Calculated properties

| compound | symmetry | theory | slope of E_g versus pressure [meV/GPa] | computed bandgap volume deformation potential α_V [eV] | computed hydrostatic deformation potential of the lowest direct gap (dE/d ln V) [eV] | bulk modulus (K) [GPa] |
|---|---|---|---|---|---|---|
| monoclinic RbTl₅Cl₆ | C2/m | r2SCAN+rVV10 | -135 | 3.21 | 3.15 | 23.7 |